Simulation summary

With GGA-PBE, we obtain for an AgCuAs2S2(1 0 0) slab in Pmn21, No. 31 (7.8 Å film) a CBM depth below vacuum of 5.03 eV.
With GGA-PBE, we obtain for a (11-20) film of MgSnCTe (about 8 Å thick (on the ordered crystal's own axes), with S for the outermost Te) a CBM depth below vacuum of 4.41 eV.
Calculations on the (100) surface of NaLiGa2Te4 in I-4 (13.5 Å film) with GGA-PBEsol yield a CBM depth below vacuum of 3.83 eV.
With PBE+D3(BJ), we obtain for a MgO(1 1 0) slab in Fm-3m, No. 225 (22.3 Å film) a CBM depth below vacuum of 2.63 eV. In experiments on MgO (rocksalt, Fm-3m), the electron affinity is 0.85 eV (300 K).
Calculations on a MgZnTe2(11-20) slab in P3m1, No. 156 (8.8 Å film) with r²SCAN yield a CBM depth below vacuum of 3.10 eV.
With GGA-PBE, we obtain for a (110) thin film of CaTe (about 9 Å thick) a CBM depth below vacuum of 2.83 eV.
Calculations on the (001) surface of Na3PS4 in I-43m (6.9 Å film) with GGA-PBEsol yield a CBM depth below vacuum of 3.27 eV.
With GGA-PBE, we obtain for a CuInO2(11-20) slab in R3m, No. 160 (7.0 Å film) a CBM depth below vacuum of 4.56 eV.
Calculations on a SrCa3O4(0 1 0) slab in C2/m, No. 12 (6.9 Å film) with GGA-PBEsol yield a CBM depth below vacuum of 1.37 eV.
Calculations on a GaAlAs2(1 0 0) slab in Pmn21, No. 31 (6.0 Å film) with r²SCAN yield a CBM depth below vacuum of 4.85 eV.
With PBE0@PBE, we obtain for a sheet of TaSeSI2 a CBM depth below vacuum of 2.85 eV.
Calculations on a sheet of Bi3Sb3Se4Te5 with DFT-LDA (remark: doubtful) yield a CBM depth below vacuum of 4.68 eV.
Calculations on a corundum-type Rh2O3(0001) slab (7.0 Å film) with GGA-PBE yield a CBM depth below vacuum of 4.58 eV.
Calculations on a tetragonal perovskite SrHfO3(1 0 0) slab (5.7 Å film) with vdW-DF-C09 yield a CBM depth below vacuum of 1.23 eV.
Calculations on a CdSe(11-20) slab in P63/mmc, No. 194 (10.2 Å film) with PBEsol+D3(BJ) yield a CBM depth below vacuum of 4.95 eV. When CdSe (P63mc) is measured, the electron affinity is 4.95 eV (approximate value).
With r2SCAN+D3(BJ), we obtain for the (100) surface of Ga2Te5 in I4/m (11.8 Å film) a CBM depth below vacuum of 4.46 eV.
Calculations on a ScZnInO4(11-20) slab in R3m, No. 160 (5.1 Å film) with GGA-PBEsol yield a CBM depth below vacuum of 3.66 eV.
Calculations on a chalcopyrite CuInTe2(1 1 0) slab (6.7 Å film) with r²SCAN yield a CBM depth below vacuum of 4.31 eV.
Calculations on an Al4GeO8(0 0 1) slab in C2/m, No. 12 (7.6 Å film) with GGA-PBEsol yield a CBM depth below vacuum of 4.80 eV.
With HSE03, we obtain for a nanosheet of Y2Se3 in R-3m, No. 166 (3 layers) a CBM depth below vacuum of 4.58 eV.
With DFT-LDA, we obtain for an AgLiS(1 0 0) slab in Cmcm, No. 63 (6.8 Å film) a CBM depth below vacuum of 3.21 eV.
Calculations on the (110) surface of zinc-blende GaSb in F-43m (4.3 Å film) with GGA-PBE yield a CBM depth below vacuum of 3.77 eV. As measured, it has an electron affinity of 4.06 eV (single crystal, (110) face, photoelectric threshold minus gap).
With RPBE, we obtain for a MgTe3(1 0 0) slab in P-421m, No. 113 (3.9 Å film) a CBM depth below vacuum of 3.68 eV.
With PW91, we obtain for a sheet of AgBP2S6 in C2 (1 layer) a CBM depth below vacuum of 4.37 eV.